CdO (Pm-3n) by GW (G0W0@HSE06) → calculated band gap 1.65 eV; vs experiment: CdO (rocksalt, Fm-3m): band gap = 0.84 eV (300 K, indirect)
Au2InZn3 (P-4m2) by r²SCAN → calculated band gap 0.00 eV
MgZnSSe (Pmm2) by AM05 → calculated band gap 2.06 eV
LaH₂I (P-3m1), +5.4% shear strain between [11-20] and [0001] by LDA → calculated band gap 1.91 eV
Ca2HgF6 (Immm), +2.4% biaxial strain in the (001) plane, other dimensions held by r²SCAN → calculated band gap 3.63 eV
TbSH (P4/nmm) by WC → calculated band gap 0.00 eV
CrIrSe (Cmcm) by HSE12 → calculated band gap 0.00 eV
2H-SiC (P63mc), -3% uniaxial strain along [0001] by DD-RSH-CAM → calculated band gap 3.47 eV; vs experiment: unstrained SiC (2H, P63mc): band gap = 3.3 eV (indirect)
cubic BaF2 (Fm-3m), started as C2/m by HSE06 → calculated band gap 8.76 eV; vs experiment: band gap = 10.5 eV
InGa₂BN₄ (R3m) by DSH → calculated band gap 2.32 eV
Au2PtIn (I4/mmm) by HSE06 → calculated band gap 0.00 eV
LaYCN₂O₂ (P3m1), at 20 GPa by GGA-PBEsol → calculated band gap 3.83 eV
NiZnAl (P4₂/mmc) by GGA-PBEsol → calculated band gap 0.00 eV
Al₃NAs₂ (I-4m2), at 12 GPa by HSEsol → calculated band gap 1.31 eV
InAl₄P₄As (R3m), +1% uniaxial strain along [1-100] by SCAN → calculated band gap 1.50 eV
YTi₂Ir₂ (Fmmm) by LDA → calculated band gap 0.00 eV
AgZn₃InSe₅ (P1), on the lattice of AgZn3InS5 by LDA (remark: doubtful: a control may not isolate what it is meant to, or may not be quite as described) → calculated band gap 0.95 eV
MgIn₂ (Cmmm) by HSE06 → calculated band gap 0.00 eV
Ta₄CuNiAl₄ (Amm2) by HSE12 → calculated band gap 0.00 eV
Mg₂TiO₄ (C2/m) by mBJ → calculated band gap 3.86 eV
PdPt2Sb2 (R-3m), +1% uniaxial strain along [1-100] by HSE06 → calculated band gap 0.00 eV
Cd3Zn2S5 (R3m) by HSE12 → calculated band gap 2.63 eV
LiScI₄ (P2/m) by optB88-vdW → calculated band gap 1.43 eV
FrTlIBr (P2/m) by r²SCAN → calculated band gap 3.28 eV